Calculated properties

| formula | theory | remark | cell pressure [GPa] |
|---|---|---|---|
| amorphous Si-H-N (40 at.% H and 11 at.% N, balance Si, mass density 1.806 g cm⁻³) | r²SCAN+rVV10 | a learned potential made the glass | 0.6 |
| amorphous Si–B–C–N (48 at.% Si, 17 at.% B, 24 at.% C and 11 at.% N, mass density 2.307 g cm⁻³) | r²SCAN+rVV10 | a learned potential made the glass | -5.5 |
| amorphous Si-H (42 at.% H, balance Si, mass density 1.881 g cm⁻³) | r²SCAN+rVV10 | a learned potential made the glass | 2.7 |
| amorphous Si-H-N (40 at.% H and 15 at.% N, balance Si, mass density 2.065 g cm⁻³) | r²SCAN+rVV10 | a learned potential made the glass | 3.1 |
| amorphous B-Si-H-N (29 at.% Si, 16 at.% H and 13 at.% N, balance B, mass density 2.162 g cm⁻³) | r²SCAN+rVV10 | a learned potential made the glass | -0.7 |
| amorphous H-Si-B-C (37 at.% Si, 18 at.% B and 5 at.% C, balance H, mass density 2.195 g cm⁻³) | r²SCAN+rVV10 | a learned potential made the glass; the alloy has partly unmixed | 8.4 |
| amorphous C-H-Si (15 at.% H and 14 at.% Si, balance C, mass density 2.812 g cm⁻³) | r²SCAN+rVV10 | a learned potential made the glass; the glass is under strong stress | 13.5 |
| amorphous Si-H (24 at.% H, balance Si, mass density 2.041 g cm⁻³) | r²SCAN+rVV10 | a learned potential made the glass | 1.2 |
| amorphous C53Si31O10H6 at 2.655 g/cm³ | r²SCAN+rVV10 | a learned potential made the glass | 2.6 |
| amorphous Si81N19 at 2.513 g/cm³ | r²SCAN+rVV10 | a learned potential made the glass | 0.7 |
| amorphous B51C49 at 1.772 g/cm³ | r²SCAN+rVV10 | a learned potential made the glass | -3.5 |
| amorphous Si73C27 at 2.321 g/cm³ | r²SCAN+rVV10 | a learned potential made the glass | -5.1 |
| amorphous B₀.₅₁C₀.₁₄N₀.₃₅ (mass density 2.341 g cm⁻³) | r²SCAN+rVV10 | a learned potential made the glass | -1.3 |
| amorphous B₀.₃₄C₀.₆₆ (mass density 2.006 g cm⁻³) | r²SCAN+rVV10 | a learned potential made the glass | -2.5 |
| amorphous C-H-Si (25 at.% H and 18 at.% Si, balance C, mass density 2.700 g cm⁻³) | r²SCAN+rVV10 | a learned potential made the glass; the glass is under strong stress | 14.5 |
| amorphous B55Si28H17 at 1.849 g/cm³ | r²SCAN+rVV10 | a learned potential made the glass | -2.3 |
| amorphous Si-H (45 at.% H, balance Si, mass density 2.042 g cm⁻³) | r²SCAN+rVV10 | a learned potential made the glass | 6.4 |